Calculated properties

When Al2BIr6 (111) (Fm-3m) (13.6 Å slab) is calculated with r²SCAN+rVV10, the E_vac − EF is 5.45 eV.
When TaTi9Rh6 (Cmmm) (close pair) is calculated with PBEsol (remark: doubtful), the energy change ΔE on forming the pair from isolated defects is -0.024 eV.
When AgCs2I6La (10-10) (P-3m1) (14.5 Å slab) is calculated with PBEsol, the mean nearest-neighbour distance is 3.209 Å, the geometric slab thickness excluding atomic radii is 12.27 Å and the smallest interatomic separation is 2.915 Å.
We ran r²SCAN on Cu substituting for Al in purple plague (AuAl2) (Fm-3m) (1 in 32) (remark: doubtful) and found that its substitution energy E_sub is 1.09 eV.
When a neutral W vacancy (site 1 of 3) in Mo5W7 (Cmmm) (supercell size: 24 atoms) is calculated with HSE06, the electronic density of states near the Fermi level (within about 0.4 eV) is 0.443 states/eV per atom.
We ran HSEsol on CuGa2Ti6 (10-10) (P-62m) (12.6 Å slab) and found that its E_vac − EF is 4.09 eV.
We ran PBEsol on IrScTi (Pnma) (remark: without LO-TO splitting) and found that its ω_max(Γ) is 295 cm-1.
When Ni3Si8Ti (R-3m) is calculated with MS0, the electronic density of states near the Fermi level (within about 0.4 eV) is 0.359 states/eV per atom.
We ran OFR2 on a Mo-for-Ti substitution in As2NbSi2Ti (P4mm) (site fraction 1/4) and found that its electronic density of states near the Fermi level (within about 0.4 eV) is 0.287 states/eV per atom.
When MnNiSe2 (P-3m1) is calculated with PBEsol, the electronic density of states near the Fermi level (within about 0.4 eV) is 0.563 states/eV per atom, the spin polarization near the Fermi level is 12.18 % and the largest local magnetic moment (spin contribution) is 3.498 Bohr magnetons.
When Pb substituting for Bi in a sheet of MgZnBi (1 in 8) is calculated with r²SCAN, the theoretical HOMO-LUMO energy gap ΔEHL is 0.000 eV.
When AsHfMo (10-10) (P-62m) (18.3 Å slab) is calculated with r²SCAN, the mean nearest-neighbour distance is 2.627 Å, the geometric slab thickness excluding atomic radii is 16.73 Å and the smallest interatomic separation is 2.491 Å.